Relaxed structures from a DFT study of the reaction Si-OH + CH3OH → Si-OCH3 + H2O of one molecule with one Si-OH bond in amorphous SiO2 with one OH group to six Si (modelled as Si36O75H6)

They can include metastable forms, forms that only their symmetry keeps from distorting, and reference structures, such as a clean host or a free molecule. Many lattices were held, and may come from another functional. Learned potentials proposed many of the starting structures, and made any amorphous part.

A cell of the film with the gas or its products, at a minimum along the reaction's path (1 C, 10 H, 76 O and 36 Si atoms), relaxed in r2SCAN+rVV10:
123
Lattice="11.9688 -0.2539 -0.1469 -0.2523 11.9555 0.0988 -0.1467 0.0987 11.6706" pbc="T T T"
Si 11.258 1.519 -0.046
O 7.827 3.027 0.037
O 1.576 4.375 0.015
O 4.043 5.406 0.082
O 10.942 9.812 0.12
O 3.713 8.307 0.235
O 0.901 1.61 0.26
Si 8.116 4.626 0.27
O 5.239 3.148 0.399
Si 0.009 4.537 0.381
O 6.675 5.338 0.508
Si 5.088 9.102 0.526
O 4.782 10.714 0.635
Si 5.227 4.693 0.895
O 10.619 1.057 1.358
O 8.884 8.728 1.378
O 9.093 4.96 1.522
O 11.657 4.214 1.828
O 5.642 8.522 1.902
H 5.315 11.811 2.248
H 6.392 8.827 2.437
O 4.963 4.779 2.455
Si 10.932 0.08 2.615
O 5.493 0.73 2.557
Si 10.211 4.45 2.556
O 9.57 10.876 2.742
O 0.154 11.594 2.677
O 2.904 0.243 2.904
Si 9.195 9.312 2.858
O 9.594 3.122 3.25
Si 4.206 0.996 3.51
O 4.005 2.587 3.642
H 10.394 7.528 3.61
O 10.368 8.499 3.602
O 1.94 9.683 3.602
Si 1.457 11.261 3.585
O 7.774 9.289 3.677
O 10.564 5.508 3.756
Si 4.657 4.056 3.862
O 10.743 0.93 4.019
Si 10.187 2.363 4.555
O 6.073 4.022 4.622
O 3.544 4.974 4.572
Si 2.709 9.085 4.927
O 4.24 9.655 4.884
O 4.451 0.382 5.011
Si 11.472 5.015 5.047
O 1.044 5.602 4.986
O 2.803 7.48 5.061
O 1.074 11.666 5.071
O 11.303 3.39 5.16
Si 7.655 9.958 5.173
O 6.434 11.004 5.22
H 9.397 11.468 5.17
Si 2.567 5.92 5.398
H 6.239 3.664 5.505
O 9.027 10.684 5.597
Si 4.87 10.957 5.604
O 9.075 2.129 5.718
O 7.379 8.775 6.24
O 10.916 5.839 6.315
O 2.023 9.696 6.25
Si 1.188 11.106 6.632
O 11.63 10.381 6.798
O 2.83 5.551 6.976
O 1.685 0.727 7.061
Si 8.601 2.764 7.144
O 7.002 3.098 7.107
O 8.459 6.565 7.194
O 4.656 10.816 7.215
O 9.37 4.129 7.451
Si 9.787 5.674 7.457
Si 8.198 8.137 7.472
O 1.727 3.281 7.551
O 4.428 3.48 7.562
O 9.641 8.821 7.622
Si 3.002 4.215 7.887
O 5.648 1.14 8.024
H 3.412 7.253 8.045
H 4.517 8.648 7.975
Si 10.616 10.043 7.973
O 11.546 1.599 8.101
Si 1.194 1.844 8.071
Si 5.76 2.737 8.101
O 8.923 1.749 8.363
O 1.852 10.736 8.35
O 9.755 11.36 8.352
Si 5.21 11.562 8.529
C 3.956 7.985 8.633
H 2.299 9.864 8.594
Si 10.241 0.897 8.779
O 7.335 8.334 8.832
H 2.364 11.439 8.779
O 10.449 6.105 8.862
O 6.559 10.849 9.048
H 4.647 7.488 9.322
O 11.432 9.58 9.292
O 3.005 8.797 9.369
O 1.893 1.607 9.529
O 2.997 4.518 9.474
O 6.089 3.162 9.622
O 4.138 11.503 9.765
Si 7.039 9.539 9.874
O 10.461 0.813 10.386
Si 10.02 6.233 10.407
O 2.029 6.695 10.483
O 8.696 5.321 10.629
O 8.365 9.962 10.694
O 9.669 7.734 10.824
Si 2.424 8.212 10.792
Si 2.592 5.247 10.852
O 5.916 9.019 10.908
Si 0.071 10.102 10.893
Si 1.81 0.943 10.999
O 0.989 11.408 10.956
Si 6.241 2.599 11.143
Si 4.637 0.094 11.198
O 5.986 1.003 11.169
O 10.915 3.19 11.278
O 11.267 5.767 11.317
O 1.07 8.907 11.273
O 3.308 0.914 11.606
Si 9.395 9.109 11.601

A cell of the film after the reaction, with the volatile product taken out (1 C, 8 H, 75 O and 36 Si atoms), relaxed in r2SCAN+rVV10:
120
Lattice="11.9688 -0.2539 -0.1469 -0.2523 11.9555 0.0988 -0.1467 0.0987 11.6706" pbc="T T T"
O 3.441 0.725 0.049
Si 11.262 1.474 -0.032
O 10.849 9.877 -0.028
O 7.794 3.024 0.071
O 1.55 4.407 0.057
O 3.586 8.323 0.2
Si 8.06 4.632 0.257
O 0.88 1.485 0.374
O 5.196 3.134 0.41
Si -0.025 4.524 0.388
O 6.617 5.338 0.48
Si 5.007 9.032 0.473
O 4.82 10.655 0.67
Si 5.162 4.698 0.841
O 10.545 1.047 1.348
O 8.873 8.714 1.334
O 9.027 4.989 1.511
O 11.577 4.197 1.827
O 5.584 8.367 1.808
H 5.572 -0.09 2.206
O 4.848 4.81 2.395
H 6.314 8.7 2.352
Si 10.131 4.454 2.542
Si 10.837 0.081 2.613
O 5.431 0.803 2.554
O 9.495 10.864 2.716
Si 9.13 9.296 2.823
O 0.075 11.607 2.756
O 2.845 0.278 2.932
O 9.505 3.131 3.24
Si 4.154 1.051 3.52
H 10.321 7.518 3.59
O 10.289 8.489 3.597
O 7.699 9.268 3.624
O 3.929 2.642 3.669
O 10.482 5.513 3.743
Si 1.389 11.353 3.652
Si 4.597 4.12 3.827
O 1.775 9.762 3.807
O 10.65 0.93 4.01
Si 10.109 2.37 4.538
O 6.033 4.066 4.559
O 3.545 5.096 4.561
O 0.988 5.569 4.88
O 4.406 0.408 5.005
Si 11.418 5.012 5.007
O 4.114 9.661 4.955
O 11.237 3.39 5.131
Si 2.59 9.118 5.084
Si 7.569 9.917 5.128
O 1.062 11.906 5.14
O 2.625 7.516 5.23
O 6.34 10.952 5.181
H 9.238 11.494 5.173
Si 2.471 5.91 5.409
H 6.182 3.724 5.451
O 8.927 10.668 5.564
Si 4.792 10.973 5.621
O 9.02 2.11 5.712
O 7.333 8.718 6.182
O 10.917 5.84 6.296
O 1.949 9.793 6.424
Si 1.019 11.116 6.549
O 11.484 10.373 6.677
O 2.647 5.405 6.953
O 7.001 3.074 7.144
Si 8.595 2.749 7.151
O 8.439 6.53 7.152
O 4.569 10.858 7.217
O 1.884 2.928 7.445
O 9.381 4.112 7.414
Si 9.777 5.661 7.431
Si 8.136 8.095 7.432
O 1.755 0.225 7.567
O 4.462 3.539 7.593
O 9.576 8.789 7.616
H 4.09 8.789 7.79
Si 2.948 4.091 7.858
Si 10.552 10.012 7.932
H 2.968 7.414 7.961
O 5.585 1.142 8.056
O 11.615 1.442 8.067
Si 5.754 2.731 8.134
Si 1.275 1.634 8.206
O 8.983 1.747 8.359
O 9.704 11.315 8.364
C 3.589 8.13 8.496
Si 5.112 11.56 8.556
Si 10.266 0.849 8.774
O 10.421 6.084 8.845
O 7.252 8.285 8.774
O 6.474 10.807 9.002
H 4.352 7.587 9.073
O 11.516 9.59 9.158
O 2.797 4.44 9.426
O 2.761 8.939 9.353
O 1.873 1.708 9.701
O 6.086 3.135 9.658
Si 6.927 9.483 9.817
O 4.108 11.495 9.825
O 10.496 0.781 10.375
Si 9.981 6.219 10.387
O 1.972 6.699 10.414
O 8.649 5.317 10.614
Si 2.297 8.242 10.739
O 8.243 9.905 10.656
Si 2.516 5.248 10.794
O 9.653 7.735 10.77
O 5.794 8.941 10.825
Si 0.034 10.086 10.82
O 0.995 11.364 10.878
Si 1.814 0.876 11.082
Si 4.632 0.044 11.25
O 5.968 0.98 11.23
Si 6.214 2.574 11.18
O 10.952 3.14 11.264
O 11.208 5.737 11.311
O 0.919 8.847 11.315
Si 9.333 9.109 11.536
O 3.873 5.484 11.624
